First-principles data

Formula & Symmetry & System & Method & Result \\
\hline
Mo₄S₅Te₃ & Pm, No. 6 & +3% [010] uniaxial strain & PBE+D3(BJ) & strain energy Es 8.706 meV atom⁻¹; uniaxial tensile stress (negative in compression) 4.672 GPa \\
ZnBeO₂ & P3m1, No. 156 & -0.5% [1-100] uniaxial strain & PET-OMAD-S+D3(BJ) (machine-learned potential) & strain energy Es 0.121 meV atom⁻¹; uniaxial tensile stress (negative in compression) -0.870 GPa \\
CrTi₂N₃ & Immm, No. 71 & applied [100]–[010] shear of +4.5% & PET-OMat-S (machine-learned potential) & strain energy Es 6.521 meV atom⁻¹; shear stress component 4.966 GPa \\
SiO₂ & Cc, No. 9 & applied [100]–[010] shear of +1.2% & PET-OMat-S (machine-learned potential) & strain energy Es 0.245 meV atom⁻¹; shear stress component 0.385 GPa \\
VY₂PO₈ & I-4m2, No. 119 & biaxial ε∥ = -3%, (001) plane & DFT (PBEsol) & strain energy Es 20.00 meV atom⁻¹; direction-averaged in-plane stress σip (positive for tension) -8.688 GPa \\
BaSrTi2O6 & Fm-3m & -4.5% uniaxial strain along [111], other dimensions held & PET-OMat-S (machine-learned potential) & strain energy Es 27.55 meV atom⁻¹; uniaxial tensile stress (negative in compression) -16.12 GPa \\
MoZrCS & P-6m2, No. 187 & biaxially strained by +1% in the (0001) plane, cell otherwise fixed & PET-MAD-S 1.6 (machine-learned potential) & strain energy Es 3.249 meV atom⁻¹; direction-averaged in-plane stress σip (positive for tension) 3.619 GPa \\
TiHfS₂Se₂ & - & nanosheet, biaxial strain ε∥ = +0.5% & DFT (PBEsol) & strain energy Es 0.346 meV atom⁻¹; mean in-plane stress (σxx + σyy)/2 (negative in compression) 0.428 N/m \\